amorphous oxide with a metal composition of In:Ga:Zn = 2:1:1, O atom (bonded to 3 In and 1 Ga; 3.43 Å from the defect) at interstitial H (charge +1; as a hydroxyl; nearest metals In at 2.5 Å, Ga at 2.7 Å, In at 2.7 Å, In at 2.8 Å and In at 3.1 Å) by DFT (r2SCAN) (remark: such values missed their lab check; a learned potential made the glass) => C_Q (e²qQ/h) of ¹⁷O -2.63 MHz, η (EFG) 0.82